Calculations on Ti(cyclo[CCHCHCHCH])(CH3)2Cp adsorbed on Al-terminated Al3Ti(110) with rev-vdW-DF2 yield a shortest C–Al bond length between adsorbate and surface of 2.05 Å, a largest Ti-C bond length inside the adsorbate of 2.44 Å and a maximum C-C bond length within the adsorbate of 1.46 Å.

With rev-vdW-DF2, we obtain for CH3CCH2 adsorbed on Al-terminated θ-CuAl2(001) a shortest C–Al bond length between adsorbate and surface of 2.01 Å, a largest C-H bond length inside the adsorbate of 1.11 Å and a maximum C-C bond length within the adsorbate of 1.54 Å.

With rev-vdW-DF2, we obtain for CCCCC adsorbed on the Al/Sc-terminated Al<sub>3</sub>Sc(111) surface a shortest C–Al bond length between adsorbate and surface of 2.08 Å, a shortest C–Sc bond length between adsorbate and surface of 2.27 Å and a maximum C-C bond length within the adsorbate of 1.37 Å.

Calculations on CH3CCH2 adsorbed on Al-terminated RuAl(100) with rev-vdW-DF2 yield a shortest C–Al bond length between adsorbate and surface of 2.02 Å, a largest C-H bond length inside the adsorbate of 1.11 Å and a maximum C-C bond length within the adsorbate of 1.51 Å.